Calculated properties

r2SCAN run on Pt2Al3 in P-3m1, free-standing 0.44 nm diameter [0001] nanowire, 5 atoms per repeat, as Al3Pt2, 300 K, current along the wire (remark: not checked against measurements) finished: ballistic conductance at E − EF = -0.2 eV = 1.92 G₀, ballistic conductance at E − EF = -0.1 eV = 1.19 G₀, ballistic conductance at E − EF = +0.1 eV = 1.01 G₀, ballistic conductance at E − EF = +0.2 eV = 1.36 G₀
RPBE on rescaled r²SCAN geometries run on PdSi in Pnma, free-standing 0.93 nm diameter [001] nanowire, 28 atoms per repeat, as Pd14Si14, 300 K, current along the wire (remark: not checked against measurements; partly reconstructed from the ideal cut) finished: Sharvin conductance = 1.99 G₀, conductance per unit cross-section in the ballistic limit = 0.224 ×10¹⁵ S/m², ratio of ballistic conductance per cross-sectional area to that of the bulk = 0.506, (σ/τ)/(σ/τ)_bulk at equal constant τ = 0.223
PBEsol + non-self-consistent spin-orbit coupling on rescaled r²SCAN geometries run on Re in P6_3/mmc, freestanding [10-10]-oriented nanowire, 0.48 nm in diameter,, temperature 300 K, axial current flow, 6 atoms in the 1D unit cell (remark: not checked against measurements; functionals differ widely on its moments; very sensitive to the Fermi level) finished: ballistic conductance at E − EF = -0.2 eV = 1.64 G₀, ballistic conductance at E − EF = -0.1 eV = 1.92 G₀, ballistic conductance at E − EF = +0.1 eV = 0.989 G₀, ballistic conductance at E − EF = +0.2 eV = 1.00 G₀
r2SCAN run on TaN in Fm-3m, free-standing 0.74 nm diameter [100] nanowire, 18 atoms per repeat, as Ta9N9, 300 K, current along the wire (remark: not checked against measurements) finished: ballistic conductance at E − EF = -0.2 eV = 6.00 G₀, ballistic conductance at E − EF = -0.1 eV = 6.00 G₀, ballistic conductance at E − EF = +0.1 eV = 5.97 G₀, ballistic conductance at E − EF = +0.2 eV = 5.43 G₀